DFT results

We ran transition-state theory on r2SCAN+rVV10 on an isolated Cu adatom at an In-alloyed B-type step edge on Cu(111) (In in alternate edge sites) (remark: this method missed its lab check on barriers; the adatom is metastable, as it's lower once it enters or rearranges the surface; the added element's arrangement is assumed; only a scale, as the barrier is under 3 kT) and found that its hop frequency per pathway on the terrace at 25 °C is 2.8e+11 s⁻¹, its hop frequency per pathway on the terrace at 100 °C is 4.1e+11 s⁻¹, its hop frequency per pathway on the terrace at 250 °C is 6.5e+11 s⁻¹ and its hop frequency per pathway on the terrace at 400 °C is 8.3e+11 s⁻¹.
When an isolated Rh adatom at an Co-alloyed B-type step edge on Rh(111) (Co in alternate edge sites) is calculated with transition-state theory on r2SCAN+rVV10 with PBEsol's prefactor (remark: this method missed its lab check on barriers; the added element's arrangement is assumed), the hop frequency per pathway on the terrace at 25 °C is 1.2e+09 s⁻¹, the hop frequency per pathway on the terrace at 100 °C is 5.3e+09 s⁻¹, the hop frequency per pathway on the terrace at 250 °C is 3e+10 s⁻¹ and the hop frequency per pathway on the terrace at 400 °C is 7.8e+10 s⁻¹.
We ran transition-state theory on r2SCAN+rVV10 with RPBE's prefactor on the isolated Cu adatom on Ni(111) at an A step (square microfacet) (remark: this method missed its lab check on barriers; only a scale, as the barrier is under 3 kT) and found that its hop frequency per pathway on the terrace at 100 °C is 1.2e+11 s⁻¹, its hop frequency per pathway on the terrace at 250 °C is 2.6e+11 s⁻¹ and its hop frequency per pathway on the terrace at 400 °C is 3.9e+11 s⁻¹.
When the Ru monomer at an A step (square microfacet) on Ru(0001), with Al at every third edge site is calculated with transition-state theory on RPBE with PBEsol's prefactor (remark: the same calculation in r2SCAN+rVV10 missed its lab check on barriers; the added element's arrangement is assumed), the hop frequency per pathway on the terrace at 25 °C is 1.0 s⁻¹, the hop frequency per pathway on the terrace at 100 °C is 340 s⁻¹, the hop frequency per pathway on the terrace at 250 °C is 250000 s⁻¹ and the hop frequency per pathway on the terrace at 400 °C is 9.6e+06 s⁻¹.
We ran transition-state theory on r2SCAN+rVV10 on a single Ta adatom at a close-packed step of Mo(110) (remark: this method missed its lab check on barriers; the slab's magnetism may be an artefact) and found that its hop frequency per pathway on the terrace at 25 °C is 640 s⁻¹, its hop frequency per pathway on the terrace at 100 °C is 48000 s⁻¹, its hop frequency per pathway on the terrace at 250 °C is 6.6e+06 s⁻¹ and its hop frequency per pathway on the terrace at 400 °C is 1e+08 s⁻¹.
When a stepped W(110) surface with a single Ru adatom at a close-packed step is calculated with transition-state theory on RPBE with r2SCAN+rVV10's prefactor (remark: the same calculation in r2SCAN+rVV10 missed its lab check on barriers), the hop frequency per pathway on the terrace at 25 °C is 0.0016 s⁻¹, the hop frequency per pathway on the terrace at 100 °C is 1.7 s⁻¹, the hop frequency per pathway on the terrace at 250 °C is 5000 s⁻¹ and the hop frequency per pathway on the terrace at 400 °C is 410000 s⁻¹.
We ran transition-state theory on PBEsol with r2SCAN+rVV10's prefactor on a single Ir adatom at an A step (with a square microfacet) of Ir(111) (remark: the same calculation in r2SCAN+rVV10 missed its lab check on barriers) and found that its hop frequency per pathway on the terrace at 25 °C is 280000 s⁻¹, its hop frequency per pathway on the terrace at 100 °C is 7.1e+06 s⁻¹, its hop frequency per pathway on the terrace at 250 °C is 2.8e+08 s⁻¹ and its hop frequency per pathway on the terrace at 400 °C is 2.1e+09 s⁻¹.
We ran transition-state theory on RPBE with r2SCAN+rVV10's prefactor on an isolated aluminum adatom at a B step on Al(111) (remark: the same calculation in r2SCAN+rVV10 missed its lab check on barriers; only a scale, as the barrier is under 3 kT) and found that its hop frequency per pathway on the terrace at 25 °C is 1.9e+11 s⁻¹, its hop frequency per pathway on the terrace at 100 °C is 3.4e+11 s⁻¹, its hop frequency per pathway on the terrace at 250 °C is 6.7e+11 s⁻¹ and its hop frequency per pathway on the terrace at 400 °C is 9.7e+11 s⁻¹.
When a single Co adatom at an A-type step on Co(0001) is calculated with transition-state theory on r2SCAN+rVV10 with RPBE's prefactor (remark: this method missed its lab check on barriers; only a scale, as the barrier is under 3 kT), the hop frequency per pathway on the terrace at 25 °C is 2.6e+11 s⁻¹, the hop frequency per pathway on the terrace at 100 °C is 4.1e+11 s⁻¹, the hop frequency per pathway on the terrace at 250 °C is 6.8e+11 s⁻¹ and the hop frequency per pathway on the terrace at 400 °C is 9.1e+11 s⁻¹.